{"compound": "Ca2AuAs", "space_group": "Fm-3m", "method": "DFT-PBEsol", "lowest zone-center optical phonon frequency (negative if imaginary) [cm⁻¹]": 58.48}
{"compound": "BeKP", "space_group": "P-6m2, No. 187", "method": "DFT-PBEsol", "lowest zone-center optical phonon frequency (negative if imaginary) [cm⁻¹]": 130.8}
{"compound": "InAsS4", "space_group": "I-4", "method": "PBE0", "computed Eg^dir [eV]": 4.103}
{"compound": "GaAgFr2F6", "space_group": "Fm-3m, No. 225", "system": "+1.5% biaxial strain in the (111) plane, other dimensions held", "method": "DFT-HSE06", "lowest zone-center optical phonon frequency (negative if imaginary) [cm⁻¹]": 50.09}
{"compound": "VPd", "space_group": "Pm-3m, No. 221", "method": "vdW-DF2", "mean atomic volume [Å³ per atom]": 16.3}
{"compound": "Ir3Ru3MoW", "space_group": "Amm2, No. 38", "method": "DFT (LDA)", "electronic density of states near the Fermi level (within about 0.2 eV) [states/eV per atom]": 0.533}
{"compound": "CoSF", "space_group": "P3m1, No. 156", "method": "rVV10", "remark": "without LO-TO splitting", "maximum zone-center phonon frequency (no LO-TO splitting) [cm⁻¹]": 461}
{"compound": "La2MnCoSi6", "space_group": "Amm2", "method": "MACE-MPA-0 (machine-learned potential)", "remark": "without LO-TO splitting", "maximum zone-center phonon frequency (no LO-TO splitting) [cm⁻¹]": 336}
{"compound": "AlPd2Sr", "space_group": "P63/mmc, No. 194", "method": "SevenNet-l3i5 (machine-learned potential)", "remark": "without LO-TO splitting", "maximum zone-center phonon frequency (no LO-TO splitting) [cm⁻¹]": 296}
{"compound": "ordered Ba0.875Sr0.125O", "space_group": "P-6m2, No. 187", "method": "PET-OMAD-S (machine-learned potential)", "mean atomic volume [Å³ per atom]": 19.7}
{"compound": "La2OS2", "space_group": "Ibam, No. 72", "method": "DFT-PBEsol", "mean atomic volume [Å³ per atom]": 21.7}
{"compound": "SiGe4C", "space_group": "P3m1, No. 156", "method": "DFT (LDA)", "remark": "without LO-TO splitting", "maximum zone-center phonon frequency (no LO-TO splitting) [cm⁻¹]": 652}